Computed values

| formula | functional | remark | computed energy gap of the slab [eV] |
|---|---|---|---|
| amorphous SiO2/largely crystalline HfO2 with an oxide layer of 50% Gd and 50% La, at 10.9×10¹⁴ cations/cm² | r2SCAN with HSE06's opening | a learned potential made the glass; this method failed its lab check; 4f levels left out | 4.945 |
| amorphous SiO2/largely crystalline HfO2 with an oxide layer of Ce, at 3.6×10¹⁴ cations/cm² | r2SCAN with HSE06's opening | a learned potential made the glass; this method failed its lab check | 2.695 |
| SiO2(amorphous)/HfO2(largely crystalline) with a layer of 75% Zr–25% Ga mixed oxide | r2SCAN with HSE06's opening | a learned potential made the glass | 4.999 |
| SiO2(amorphous)/HfO2(largely crystalline) with a layer of 50% Dy–50% Gd mixed oxide | r2SCAN with HSE06's opening | a learned potential made the glass; 4f levels left out | 4.994 |
| amorphous SiO2/largely crystalline HfO2 with an oxide layer of 50% Gd and 50% Nb | r2SCAN with HSE06's opening | a learned potential made the glass; 4f levels left out | 4.031 |
| SiO2(amorphous)/HfO2(largely crystalline) with a layer of 50% B–50% Ra mixed oxide | r2SCAN with HSE06's opening | a learned potential made the glass | 4.749 |
| amorphous SiO2/largely crystalline HfO2 with a mixed oxide layer of 50% Ca and 50% La at 3.6×10¹⁴ cations/cm² | r2SCAN with HSE06's opening | a learned potential made the glass; this method failed its lab check | 4.951 |
| SiO2(amorphous)/HfO2(largely crystalline) with a layer of 75% Ti–25% Ga mixed oxide | r2SCAN with HSE06's opening | a learned potential made the glass | 4.274 |